Crystal  Case  Method  Remark  Absolute vacuum-level difference between the two surfaces [eV]
isolated slab with 6 metal-atom layers built from bulk ferroelectric Pca21 Hf$_{0.5}$Zr$_{0.5}$O$_{2}$ in the (010) orientation  spontaneous polarization along c, Hf/Zr/Hf/Zr plane sequence, top and bottom surfaces each with 3 H$_{2}$O added per 27 Å²  LDA on r2SCAN+rVV10 geometries  not checked against measurements; some molecules are loosely bound and turn easily; sensitive to the arrangement of H  0.01